DFT results

Calculations on Y4ScAlN6 (C2/m) with DFT-PBEsol (remark: doubtful: the gap is so narrow that the bands may be inverted) yield an electron band mass of 0.21 m_0.

Calculations on BeMg2Zn2Te5 (R3m) with HISS yield an electron band mass of 0.17 m_0.

With DFT (LDA), we obtain for orthorhombic Sc2O2S (Immm, #71) an electron band mass of 0.62 m_0.

With DFT-PBEsol, we obtain for trigonal ZnH2CdO2Cl2 (P3m1, #156) an electron band mass of 0.31 m_0.